Simulation summary

Compound & Symmetry & Method & ΔE$_{hull}$ [meV atom⁻¹] & Cohesive energy [eV per atom] & Density [g/cm3] \\
\hline
Na$_3$InS$_3$ & C2/c, No. 15 & r2SCAN+rVV10 & 17 & 3.36 & 2.70 \\